With r2SCAN, we obtain for a (110)-oriented Cu<sub>2</sub>Pt<sub>3</sub>Co surface (#25) (slab thickness = 8.7 Å) a total magnetic moment per atom of 0.48 μ_B/atom.

With HSE06, we obtain for a (010)-oriented Ni<sub>5</sub>Mg surface (#65) (slab thickness = 10.7 Å) (remark: doubtful: the run may have ended in a false, metastable or unconverged electronic or spin state) a total magnetic moment per atom of 0.60 μ_B/atom.

With HISS, we obtain for the (100) surface of UNCl (P4/nmm) (3.8 Å film) a total magnetic moment per atom of 0.67 μ_B/atom.

Calculations on Cu<sub>3</sub>RuNi<sub>2</sub>Co (#44) with vdW-DF yield a total magnetic moment per atom of 0.39 μ_B/atom.

With OFR2, we obtain for Ga<sub>2</sub>CrS<sub>4</sub> (#164) a total magnetic moment per atom of 0.53 μ_B/atom.

Calculations on AlGdH<sub>6</sub> (#166) with PBEsol yield a total magnetic moment per atom of 0.87 μ_B/atom.

With r2SCAN, we obtain for a (11-20)-oriented WV<sub>6</sub>O<sub>12</sub> surface (#148) (slab thickness = 8.9 Å) a total magnetic moment per atom of 0.63 μ_B/atom.

Calculations on the (110) surface of NbRhCoGa (F-43m) (6.4 Å film) with PBEsol yield a total magnetic moment per atom of 0.00 μ_B/atom.